[r2SCAN+U+rVV10] CrBr₂ (C2/m, no. 12), (201̄) face, Br termination above Cr: tensile surface stress averaged over directions = 0.1 N/m
[DFT-r2SCAN] Sr₂Zn₄AlSi₃ (P4̄m2, no. 115), (112) face, ZnSi termination above Sr₂Zn₂AlSi: tensile surface stress averaged over directions = 0.9 N/m
[DFT-r2SCAN] Ru₂NbIn (Fm3̄m, no. 225), (111) face, half a layer of In termination above Ru: tensile surface stress averaged over directions = 3.3 N/m
[DFT-r2SCAN] Zr₃Ru₄In (R3̄m, no. 166), (101̄1) face, half a layer of In termination above Ru: tensile surface stress averaged over directions = 2.1 N/m
[DFT-r2SCAN] Ag₂Zn₂F₇ (Fd3̄m, no. 227), (110) face, half a layer of AgZn termination above 2 F: tensile surface stress averaged over directions = 0.7 N/m
[DFT-r2SCAN] La₅Ir₂O₁₂ (C2/m, no. 12), (001) face, half a layer of Ir termination above 2 O: tensile surface stress averaged over directions = 3.4 N/m
[DFT-r2SCAN] Zr₄NiN₂ (Cmcm, no. 63), (130) face, Ni termination above Zr: tensile surface stress averaged over directions = 2.9 N/m
[DFT-r2SCAN] BaTeF₆ (Fdd2, no. 43), (100) face, F termination above F and Ba: tensile surface stress averaged over directions = 0.4 N/m
[DFT-r2SCAN] MgAgAu4 (C2/m), (010) surface, ending in 2 Au over MgAg: tensile surface stress averaged over directions = 1.2 N/m
[DFT-r2SCAN] Hf₂MnCo (P4/mmm, no. 123), (102) face, Hf₂MnCo termination above Hf₂MnCo: tensile surface stress averaged over directions = 1.0 N/m
[DFT-r2SCAN] MgNi2O3(O2) (Cmcm), (010) surface, ending in MgO2 over O: tensile surface stress averaged over directions = -1.1 N/m
[DFT-r2SCAN] LaMgNiSn₂ (P4/nmm, no. 129), (001) face, half a layer of Mg termination above Sn: tensile surface stress averaged over directions = 0.6 N/m
[DFT-r2SCAN] Sr₂PtIrO₆ (C2/m, no. 12), (100) face, Sr termination above O (remark: The ionisation energy lies outside the usual range, so it may be wrong): tensile surface stress averaged over directions = -1.0 N/m
[DFT-r2SCAN] Sc₅IrIn₄ (P4/mmm, no. 123), (105) face, Sc termination above Sc₃IrIn₄: tensile surface stress averaged over directions = 1.6 N/m
[DFT-r2SCAN] rhombohedral Cr₂Se₃, (0001) face, half a layer of Cr termination above 3 Se: tensile surface stress averaged over directions = 0.5 N/m
[DFT-r2SCAN] MnAl₂ (Cmcm, no. 63), (010) face, Al termination above Mn: tensile surface stress averaged over directions = 1.5 N/m
[DFT-r2SCAN] CuP₂ (P2₁/c, no. 14), (100) face, Cu termination above P: tensile surface stress averaged over directions = -0.8 N/m
[DFT-r2SCAN] LaNiBN (P4/nmm), (110) surface, ending in half a plane of Ni over LaBN: tensile surface stress averaged over directions = 1.5 N/m
[r2SCAN+rVV10] C14H10Li2O6 (P21/c), (001) surface, ending in H over H, H and O: tensile surface stress averaged over directions = 0.1 N/m
[DFT-r2SCAN] CePdIn4 (Cmcm), (112) surface, ending in In over Pd and CeIn2: tensile surface stress averaged over directions = 1.3 N/m
[r2SCAN+rVV10] Ba₄Si₃Br₂ (P2₁/c, no. 14), (100) face, Br termination above Br and Ba: tensile surface stress averaged over directions = 0.1 N/m
[DFT-r2SCAN] YbRh2 (Fd-3m), (311) surface, ending in half a plane of Rh over Yb: tensile surface stress averaged over directions = 2.1 N/m
[r2SCAN+U] Y₂FeCrO₆ (P2₁/c, no. 14), (101̄) face, 2 O termination above O: tensile surface stress averaged over directions = 1.9 N/m
[DFT-r2SCAN] CaPdF4 (I4/mcm), (100) surface, ending in 2 F over CaPd: tensile surface stress averaged over directions = 0.4 N/m